DFT results

## K2BiInO4 (P2/m)
r2SCAN meta-GGA results
mean electron mass: 0.58 m_e